Simulation summary

[r2SCAN+rVV10] Cs₂KNp₂S₇ [I4/mmm]: 5p orbital population per Cs atom (occupied states) = 6.0, occupied Cs 5p band centre relative to EF = -7.79 eV, 3p orbital population per K atom (occupied states) = 6.0, occupied K 3p band centre relative to EF = -13.42 eV, 6d orbital population per Np atom (occupied states) = 2.8, 5f orbital population per Np atom (occupied states) = 3.9
[r2SCAN] HoCo5P3 [Pnma]: 5d orbital population per Ho atom (occupied states) = 2.5, 3d orbital population per Co atom (occupied states) = 7.9, occupied Co 3d band centre relative to EF = -2.16 eV, 3p orbital population per P atom (occupied states) = 3.7, occupied P 3p band centre relative to EF = -5.33 eV